First-principles data

gas-phase dissociative ionization e⁻ + AlH(NEtMe2) → AlH + NEtMe2⁺ + 2 e⁻ by B2GP-PLYP-D3(BJ)//ωB97X-D3(BJ) (remark: not checked against measurements) -> thermodynamic threshold energy at 0 K 8.30 eV
gas-phase dissociative electron attachment e⁻ + HfCl2(OEt) → HfCl2 + OEt⁻ by B2GP-PLYP-D3(BJ)//ωB97X-D3(BJ) (remark: not checked against measurements; spin-contaminated) -> thermodynamic threshold energy at 0 K 3.77 eV
InCl + Cl⁺ + 2e⁻ channel in the electron ionization of gas-phase InCl2 by PBE0-D3(BJ)//ωB97X-D3(BJ) (remark: not checked against measurements) -> thermodynamic threshold energy at 0 K 14.90 eV
dissociative electron attachment to gas-phase C2F5CN yielding F⁻ and CF3CFCN, parent molecule: pentafluoropropionitrile by B2GP-PLYP-D3(BJ)//ωB97X-D3(BJ) (remark: not checked against measurements) -> thermodynamic threshold energy at 0 K 1.13 eV
gas-phase dissociative electron attachment e⁻ + SiMe(OEt)3 → SiMe(OEt)2 + OEt⁻ by r²SCAN-D4//ωB97X-D3(BJ) (remark: not checked against measurements) -> thermodynamic threshold energy at 0 K 3.37 eV
gas-phase ion-pair formation e⁻ + FeCpCl(CO) → FeCpCl⁻ + CO⁺ + e⁻ by B2GP-PLYP-D3(BJ)//ωB97X-D3(BJ) (remark: not checked against measurements; a ground state's spin is unsure) -> thermodynamic threshold energy at 0 K 13.05 eV
the gas-phase dissociative electron attachment e⁻ + RuO3F → RuO2F + O⁻ by ωB97M-V//ωB97X-D3(BJ) (remark: not checked against measurements; unsure, as CCSD(T) disagrees) -> thermodynamic threshold energy at 0 K 1.39 eV
gas-phase dissociative electron attachment e⁻ + Mo(PhEt)2 → Mo(PhEt)⁻ + PhEt, PhEt: ethylbenzene by B2GP-PLYP-D3(BJ)//ωB97X-D3(BJ) (remark: not checked against measurements) -> thermodynamic threshold energy at 0 K 3.39 eV
gas-phase dissociative electron attachment e⁻ + ZrCl2(OEt) → ZrCl2⁻ + OEt by ωB97M-V//ωB97X-D3(BJ) (remark: not checked against measurements; a structure keeps a stray imaginary mode) -> thermodynamic threshold energy at 0 K 3.67 eV
gas-phase ion-pair formation e⁻ + iPrNH2 → CH3CHNH2⁺ + CH3⁻ + e⁻, parent molecule: isopropylamine by B2GP-PLYP-D3(BJ)//ωB97X-D3(BJ) (remark: not checked against measurements) -> thermodynamic threshold energy at 0 K 9.08 eV
the gas-phase dissociative ionization e⁻ + GaHMe → GaH⁺ + CH3 + 2 e⁻ by ωB97M-V//ωB97X-D3(BJ) (remark: not checked against measurements) -> thermodynamic threshold energy at 0 K 9.88 eV
the gas-phase dissociative ionization e⁻ + HfCl3(NSi2H6) → HfCl3⁺ + NSi2H6 + 2 e⁻ by r²SCAN-D4//ωB97X-D3(BJ) (remark: not checked against measurements) -> thermodynamic threshold energy at 0 K 12.58 eV
gas-phase EI fragmentation RuH2Cl + e⁻ → [RuH2]⁺ (rearrangement ion) + Cl + 2e⁻ by ωB97M-V//ωB97X-D3(BJ) (remark: not checked against measurements; a species has a lower, rearranged form) -> thermodynamic threshold energy at 0 K 10.72 eV
F-loss channel forming CF3CFCF⁻ in DEA to gaseous C3F6, parent molecule: hexafluoropropene by B2GP-PLYP-D3(BJ)//ωB97X-D3(BJ) (remark: not checked against measurements) -> thermodynamic threshold energy at 0 K 2.62 eV
O-loss channel forming PO⁻ in DEA to gaseous PO2 by PBE0-D3(BJ)//ωB97X-D3(BJ) (remark: not checked against measurements) -> thermodynamic threshold energy at 0 K 3.91 eV
the gas-phase dissociative ionization e⁻ + Mo(EtCp)2H2 → Mo(EtCp)H2⁺ (rearranged) + EtCp + 2 e⁻ by B2GP-PLYP-D3(BJ)//ωB97X-D3(BJ) (remark: not checked against measurements) -> thermodynamic threshold energy at 0 K 11.84 eV
gas-phase dissociative electron attachment e⁻ + BCl2(acac) → BCl2 + acac⁻, acac: acetylacetonato by r²SCAN-D4//ωB97X-D3(BJ) (remark: not checked against measurements) -> thermodynamic threshold energy at 0 K 2.78 eV
the gas-phase ion-pair formation e⁻ + AlI2 → AlI⁺ + I⁻ + e⁻ by PBE0-D3(BJ)//ωB97X-D3(BJ) (remark: not checked against measurements) -> thermodynamic threshold energy at 0 K 7.51 eV
gas-phase dissociative ionization e⁻ + CuCp(C2Me2) → CuCp + MeC≡CMe⁺ + 2 e⁻, C2Me2: 2-butyne by B2GP-PLYP-D3(BJ)//ωB97X-D3(BJ) (remark: not checked against measurements) -> thermodynamic threshold energy at 0 K 11.18 eV
dissociative electron ionisation of an isolated BiOCl molecule into BiO⁺, atomic chlorine and 2 outgoing electrons by PBE0-D3(BJ)//ωB97X-D3(BJ) (remark: not checked against measurements) -> thermodynamic threshold energy at 0 K 11.19 eV
gas-phase dissociative electron attachment e⁻ + nPrCHO → CH2CH2CHO + CH3⁻, parent molecule: butanal by B2GP-PLYP-D3(BJ)//ωB97X-D3(BJ) (remark: not checked against measurements) -> thermodynamic threshold energy at 0 K 3.72 eV
gas-phase dissociative ionization e⁻ + TiMeCl2 → TiCl2 + CH3⁺ + 2 e⁻ by B2GP-PLYP-D3(BJ)//ωB97X-D3(BJ) (remark: not checked against measurements) -> thermodynamic threshold energy at 0 K 12.23 eV
gas-phase dissociative ionization e⁻ + HfEt(NMe2)2 → HfEt(NMe2)⁺ (rearranged) + NMe2 + 2 e⁻ by PBE0-D3(BJ)//ωB97X-D3(BJ) (remark: not checked against measurements) -> thermodynamic threshold energy at 0 K 9.55 eV
gas-phase dissociative ionization e⁻ + SiF(OMe) → Si(OMe) + F⁺ + 2 e⁻ by r²SCAN-D4//ωB97X-D3(BJ) (remark: not checked against measurements) -> thermodynamic threshold energy at 0 K 23.94 eV